Computed values

r2SCAN with HSE06 band edges run on ordered inverse spinel dizinc stannate (P4₁22, no. 91), substitutional germanium on the tin site finished: only stable charge state q = 0.00 e
RPBE run on Cu/Al(110) (single adatom) (remark: the same calculation in r2SCAN+rVV10 missed its lab check on metal adatoms; the adatom is metastable, as it's lower once it enters or rearranges the surface) finished: adatom adsorption energy E_ads (gas-phase atom as zero, negative if bound) = -3.191 eV
PBEsol at r2SCAN's lattice run on baddeleyite (zirconium oxide), complex of substitutional niobium on the zirconium site and interstitial hydrogen, charge -1, C1 symmetry, local vibrational mode: the 3rd highest of 3 finished: harmonic vibrational frequency = 924 cm^-1
RPBE on r2SCAN geometries run on Rh interstitial in a-Ru₈₀P₂₀, initial guess: largest voids, structure relaxed, mean across sites (remark: not checked against measurements; a learned potential made the glass) finished: dissolution energy relative to bulk Rh = 0.44 eV
LAK + Boltzmann transport with a constant mean free path run on hexagonal titanium(II) sulfide (P-6m2, no. 187), r2SCAN-optimized geometry (remark: not checked against measurements) finished: [ρ(B) − ρ(0)]/ρ(0) (orbital, B ⊥ J, mean of three axes, Bλ = 100 T nm) = 0.98 %, [ρ(B) − ρ(0)]/ρ(0) (orbital, B ⊥ J, mean of three axes, Bλ = 1000 T nm) = 70 %, longitudinal orbital MR (three-axis average, field × mean free path = 100 T nm) = 0.039 %, longitudinal orbital MR (three-axis average, field × mean free path = 1000 T nm) = 1.1 %
BEEF-vdW on rev-vdW-DF2 geometries run on clean Cu₂O(111), ordered monolayer of the thiol C6HF5S (R-SH → RS* + H*, R = pentafluorophenyl, H* on a surface anion) (remark: this kind of calculation missed its lab check; a non-stoichiometric surface may be more stable; at one density or more, the molecules pull a cation off the surface, and may etch it; at one density or more, includes a rearrangement of the surface) finished: energetically most favourable coverage on a per-molecule basis, of 2.15 and 3.23 = 2.15 molecules/nm²
HSE run on GaN (wurtzite), Sc content 16.7% of all cation sites, adjacent basal planes filled in turn by Sc, variable-cell relaxation to zero stress, Ga₄₀Sc₈N₄₈ supercell (remark: not checked against measurements) finished: static dielectric constant perpendicular to c at fixed strain = 9.96, κ33 (static, fixed strain) = 10.86
ωB97M-V//ωB97X-D3(BJ) run on gaseous CoCl2(NH3), name: amminedichlorocobalt finished: Co 3d contribution to the hole orbital after ionisation without geometry relaxation = 80 %, Cl 3p contribution to the hole orbital after ionisation without geometry relaxation = 14 %, Co 4s contribution to the hole orbital after ionisation without geometry relaxation = 5 %, RMS radius of the orbital vacated by vertical ionization = 1.2 Å